the gas-phase reaction WOI → WO + I by PBE0-D3(BJ) (remark: not checked against measurements; spin-orbit coupling is treated only roughly; a ground state's spin is unsure) → enthalpy change for the reaction at 298 K 325.4 kJ mol⁻¹, ΔrS(298 K, 1 bar) 87 J/(mol K)
monoclinic HfO2 (P21/c), F on O's site next to interstitial H, charge -1, spin 1/2, on the O site with 3 Hf at a mean 2.08 Å, about C1 symmetry, nucleus: O with 4 Hf at 2.12 to 2.28 Å, 2.12 Å from the atom with the most spin by DFT-HSE06 (remark: this charge is never the stable one) → ¹⁷O principal hyperfine coupling constant (smallest in magnitude) 0.39 MHz, ¹⁷O principal hyperfine coupling constant (middle by magnitude) 1.19 MHz, principal component of A(¹⁷O) with the largest absolute value -16.5 MHz, core contribution to the ¹⁷O Fermi contact term 3.29 MHz
ferroelectric Pca2_1 HfO2(111) film sandwiched between W-terminated WN(0001) electrodes under short-circuit conditions, single-domain slab with 6 cation planes, WN in the NiAs structure strained to fit it, atomically abrupt interfaces, polarization measured from the cubic fluorite structure by r2SCAN+rVV10 (remark: not checked against measurements) → lower principal value of the electrode's lattice-mismatch strain when fitted to the film (positive if stretched) -5.0 %, principal strain ε_max of the electrode constrained to the film lattice (negative if compressive) -2.5 %
dissociation of adsorbed SiIOC(CH3)(CHC(CH3)(O)) into adsorbed SiOC(CH3)(CHC(CH3)(O)) and an adsorbed I atom on the Si-terminated (111) surface of NiSi2 by RPBE//rev-vdW-DF2 (remark: close to its periodic image, so may depend on the cell's size) → forward barrier Ea,fwd, referenced to the adsorbed reactant 0.30 eV
AlCl3 adsorbed on Si(100)-(2×1), with one OH and one H on each dimer, and every OH on the same side of the row, coverage 0.85 per nm², intact by r2SCAN+rVV10 (remark: some Bader basins are ill defined) → adsorbate net charge from Bader analysis 0.01 e
rhombohedral ZrCl (R-3m, no. 166) by optB88-vdW//rev-vdW-DF2 (remark: not checked against measurements; its phonons are doubtful) → Gibbs formation energy at 200 °C under 1 bar Cl2, from solid Zr, harmonic phonons -1.263 eV per atom, Gibbs formation energy at 300 °C under 1 bar Cl2, from solid Zr, harmonic phonons -1.219 eV per atom, Gibbs formation energy at 400 °C under 1 bar Cl2, from solid Zr, harmonic phonons -1.174 eV per atom
gaseous Bi(OMe)2, name: dimethoxobismuth by r2SCAN-D4//ωB97X-D3(BJ) (remark: not checked against measurements) → VIE 7.55 eV, adiabatic ionization potential 7.10 eV, EA_v 1.10 eV, electron affinity (adiabatic) 1.42 eV, VDE (anion) 1.46 eV
a-In-Sn-O (In:Sn = 9:1) containing an H_i defect, independent structural model 5 with 153 atoms by DD-PBE0 + transition-state theory with r2SCAN prefactors (remark: a learned potential made the glass; the activation energy is too high, to judge by measurements) → activation energy of diffusion for the defect in the +1 charge state, 100–400 °C 1.04 eV, base-10 logarithm of the diffusivity prefactor D0 in cm²/s in the +1 charge state, 100–400 °C -2.6
SiHI3_ads → SiI3_ads + H_ads step on the Ru/Si-terminated surface of CsCl-type RuSi(110) by RPBE//rev-vdW-DF2 (remark: the path may rise further; it probably has a faster way to split; only an estimate, as no saddle converged) → energy of the activated complex relative to the reactant in the gas phase 0.43 eV
Ga vacancy with extra H near the interface of a-HfO2 deposited on a-InGa3Zn2O8, 3.0 angstroms inside the InGa3Zn2O8 (amorphous) from interface 1 by DFT-HSE06 (remark: one site in one model) → net spin polarization N↑ − N↓ in charge state -1 1 μ_B, length of the shortest bond formed by the H atom, with O, charge state -1 0.968 Å, IAO partial charge on H (charge state -1) 0.40 e, maximum Hirshfeld spin moment on a single atom (O), charge state -1 0.88 μ_B
adsorbed CH3O on the (111) surface of copper, supercell area of 0.9 nm² by rev-vdW-DF2 (remark: the surface itself rearranges; at best metastable in rev-vdW-DF2; a forced packing, past saturation) → work function at a coverage of 11.1 per nm² 4.50 eV, mean atoms-in-molecules (Bader) net charge per adsorbate at 11.1 per square nanometre -0.55 e
α-cristobalite SiO2(101) with 4.9 Q3 silanols (single Si-OH) per nm², reaction O-HfCl3* + H → O-HfCl2* + HCl (ligand's removal by a hydrogen atom; following O-H* + HfCl4 → O-HfCl3* + HCl; the grafted Hf is bonded to one O and one OH of the surface), 1.63 nm² supercell by RPBE//r2SCAN+rVV10 (remark: not checked against measurements; a lower path may exist; no saddle was found) → activation barrier relative to the adsorbed state 0.64 eV, energetic span of the reaction path, desorption included (largest rise from any state to a later one) 0.68 eV
clean RuAl(110) surface, C atom (bonded to 3 H and C; C-C 1.53 Å; one of 2 alike) of intact adsorbed GaEt3, coverage 1.00 × 10¹⁴ cm⁻² by PBEsol ΔSCF on r2SCAN+rVV10 geometries (remark: not checked against measurements; partly dissociated, with a bond stretched by over 18%; at best metastable, as a reacted form is lower) → C 1s XPS chemical shift from C bound to 3 H and one C in gas-phase Ga(C2H5)3, with the work function of the surface before adsorption added -0.99 eV
gaseous TaHF3⁻, singlet, anion of: trifluorohydridotantalum by ωB97X-D3(BJ) → ZPVE 0.305 eV, lowest normal-mode frequency (harmonic) 121 cm⁻¹, maximum harmonic vibrational wavenumber 1667 cm⁻¹
N2H4* + Cl* → NH2NH* + HCl* step on the (211) surface of Rh by rev-vdW-DF2 (remark: this method missed its lab check; freeing the products takes more than this barrier; a reactant or product has no intact minimum) → reaction barrier referenced to the separately adsorbed reactants 1.68 eV
alpha-Al2O3 (R-3c), C on Al's site next to a vacancy of Al, charge 0, spin 1, about C1 symmetry by DD-PBE0 on HSE06 geometries (remark: the ground state is unsure) → net spin magnetization summed over all Al sites -0.04 electrons, net spin magnetization summed over all C sites 0.00 electrons, net spin magnetization summed over all O sites 2.04 electrons
the reaction HBr* → Br* + H* on Si-terminated tetragonal WSi2(112) by harmonic transition-state theory on optB88-vdW//rev-vdW-DF2 (remark: the same calculation in rev-vdW-DF2 missed its lab check on barriers) → lg(k_fwd/s⁻¹) at 200 °C 12.3, lg(k_fwd/s⁻¹) at 300 °C 12.2, lg(k_fwd/s⁻¹) at 400 °C 12.2, common logarithm of the rate constant of the back reaction in s⁻¹ per site, at 300 °C and unit coverages -3.4, log10 of the reactive sticking coefficient at 300 °C -0.1
zinc blende AlN with Be on 8.33% of the cation sites and O on 8.33% of the anion sites, stress-free, one quasi-random Al44Be4N44O4 cell by r2SCAN+rVV10 (remark: not checked against measurements) → cell length a 4.337 Å
an O vacancy in amorphous In-Zn oxide (In:Zn = 1:5), 150-atom sample no. 5 by DD-PBE0 + transition-state theory with r2SCAN prefactors (remark: a learned potential made the glass; not checked against measurements; the highest saddle's energy is only estimated) → activation energy of diffusion for the defect in the +2 charge state, 100–400 °C 1.35 eV, base-10 logarithm of the diffusivity prefactor D0 in cm²/s in the +2 charge state, 100–400 °C -0.5
Ru(0001), with a quarter layer of O in hcp hollows (2×2), O atom (bonded to H and C; donating an H bond to O) of intact adsorbed HCOOH, coverage 0.99 per nm² by PBEsol ΔSCF on r2SCAN+rVV10 geometries → EB(O 1s) (EF = 0, calibrated to one experimental line) 533.18 eV
F_O in amorphous In-Zn oxide (In:Zn = 5:1), for EF at the conduction band minimum and ½F2 and ½O2 reservoirs, at the oxygen site formerly bound to indium at 2.06, 2.13 and 2.24 Å by DFT-r2SCAN (remark: a learned potential made the glass; not checked against measurements; one site in one model; in a larger cell the conduction band may take its electrons) → formation energy in charge state -1 1.61 eV
OH/NH-terminated β-Si3N4(0001) (6.0 OH/nm², 6.0 NH/nm²), etch step (*N)2(*NH)SiF + HF(g) + NH3(g) → (*N)(*NH)SiF2 + *NH + NH3(g) (HF breaking the Si-N back bond (to *N), with NH3 as the proton's relay), cell area 1.50 nm² by r2SCAN+rVV10 (remark: the surface is metastable, as it has a lower form) → outward surface dipole change per cell from before to after the step, with any gas-phase product removed 0.00 e Å
a-InGaZnO4 model prepared by cooling at 270 K/ps, O atom (bonded to 2 In, 1 Ga and 1 Zn; 2.96 Å from the defect) at interstitial H (charge -1; as H on metal; nearest metals Zn at 1.7 Å, In at 1.8 Å, Zn at 2.9 Å, Ga at 3.2 Å and In at 3.4 Å) by LAK on r2SCAN geometries (remark: such values missed their lab check; a learned potential made the glass; usually not the lowest form at this charge; includes a lasting rearrangement of the glass) → electric quadrupole coupling constant C_Q of the O-17 nucleus 1.23 MHz
Gd-doped polar orthorhombic HfO2 (Pca2₁) with Gd on 6.25% of cation sites and charge-compensating vacancies on 1.56% of O sites, (111) film with εxx = εyy = 0% in the film plane, one quasirandom Hf30Gd2O63 supercell, monodomain, index 1 for the long axis, index 3 for the polarization direction relative to fluorite by DFT (LDA) (remark: not checked against measurements) → piezoelectric charge constant d33,f of a clamped film, perpendicular to the film plane -1.60 pm/V